DFT results

Calculations on Ga on Zn's site next to interstitial O in InGaZnO4 (P2/m) (Ga and Zn ordered in rows, charge -1, on the O site with 2 Ga at 1.89 to 1.90 Å and 2 Zn at 1.99 to 2.34 Å) with r²SCAN yield a Bader charge of one Ga atom 2.6 Å from the defect center of 1.87 e, an avg. Bader charge (2 O sites, 2.8 Å from defect center) of -1.31 e, a Bader charge of one O atom 3.0 Å from the defect center of -1.31 e, a Bader charge of one Zn atom 3.2 Å from the defect center of 1.37 e, a Bader charge of one O atom 3.2 Å from the defect center of -1.30 e and an avg. Bader charge (2 O sites, 3.6 Å from defect center) of -1.31 e.
Calculations on As on N's site next to a vacancy of N in wurtzite GaN (P63mc) (charge +1, atom: Ga with 2 N at 1.96 Å, 1 As at 2.28 Å and 1 Ga at 2.69 Å, 1.7 Å from the defect) with r²SCAN yield a ground-state partial charge on gallium from Bader analysis of 0.87 e and a Ga Bader charge variation ΔQ with respect to the perfect lattice of -0.74 e.
With r²SCAN, we obtain for the complex formed by a fluorine dopant on an oxygen site and a sulfur dopant on an oxygen site (F_O–S_O) in β-Ga2O3 (C2/m) (charge +1, on the O site with 3 Ga at 1.84 to 1.94 Å, atom: Ga with 3 O at 1.81 to 1.83 Å and 1 F at 1.95 Å, 1.9 Å from the defect) a ground-state partial charge on gallium from Bader analysis of 1.93 e and a Ga Bader charge variation ΔQ with respect to the perfect lattice of 0.02 e.